Ca2Pd5Cu2In in P4/mbm, dilute Zn solute
functional: r²SCAN
remark: it replaces Cu
heat of solution at saturation: 0.03 eV
change of volume: 2.0 Å³ per solute atom

Li3NdBi2 in P-3m1, (0001) surface, ending in half a plane of Li over Li and Bi
functional: r²SCAN
outer atoms move out from slab middle (Li): -0.52 Å

Pb5ZrTi4O15 in Cmm2, Zr vacancy
functional: r²SCAN with HSE06 band edges
remark: further charges may be stable
zero phonon line (electron capture at charge 0): 2.27 eV
relaxation energy (electron capture at charge 0): 1.03 eV
mean phonon energy (electron capture at charge 0): 115 meV
classical barrier to nonradiative capture (electron capture at charge 0): 0.38 eV
emission peak if radiative (electron capture at charge 0): 1.24 eV
emission width at 300 K (electron capture at charge 0): 0.82 eV

Al2ZnTe4 in I-4, N_Te defect
functional: r²SCAN+rVV10 with HSE06 band edges
remark: further charges may be stable
zero phonon line (electron capture at charge 0): 1.98 eV
relaxation energy (electron capture at charge 0): 0.34 eV
mean phonon energy (electron capture at charge 0): 22 meV
lower bound on the Huang Rhys factor (electron capture at charge 0): 15.5
classical barrier to nonradiative capture (electron capture at charge 0): 1.95 eV
emission peak if radiative (electron capture at charge 0): 1.63 eV

ordered ferroelectric Hf0.5Zr0.5O2, interstitial Pt (Pt_i) diffusion, 2+ charge state
functional: r²SCAN
migration barrier (along [1 0 0]): 2.21 eV
upper bound on the migration barrier (within the (0 1 0) plane): 2.46 eV
upper bound on the migration barrier (in all three dimensions): 3.63 eV

Ba8Al10O41B12 in P-1, V_B defect, site 2i at 0.07 0.43 0.33, in the growth that favours it most
functional: r²SCAN with HSE06 band edges
remark: further charges may be stable
formation energy with Fermi level at valence band top (charge +1): 1.84 eV
formation energy with Fermi level at valence band top (charge 0): 4.44 eV
formation energy with Fermi level at valence band top (charge -1): 6.89 eV
formation energy with Fermi level at valence band top (charge -2): 10.10 eV
formation energy with Fermi level at valence band top (charge -3): 13.94 eV

CuLaOS in P4/nmm, N_O defect, in the growth that favours it most
functional: r²SCAN with HSE06 band edges
formation energy with Fermi level in mid gap: 2.21 eV

B0.933V0.067N in P63/mmc, random substitutional alloy
functional: r²SCAN+rVV10
mean nearest neighbour distances (B–N): 1.45 Å
mean nearest neighbour distances (V–N): 1.80 Å